Simulation summary

- Rb2ZnSiO4 [I-4]: r2SCANh calculated smallest direct band-gap energy Eg,dir 5.42 eV, density ρ 4.41 g/cm³, ΔE vs. competing phases -33 meV atom⁻¹
- cubic RhMnLiAs [F-43m]: r²SCAN atomic volume 13.7 Å³ per atom
- Ba2LaCuInO7 [I4mm]: r²SCAN enthalpy of formation -2.27 eV atom⁻¹
- monoclinic MoYBa2O6 [C2/m]: r2SCAN+U atomic volume 14.9 Å³ per atom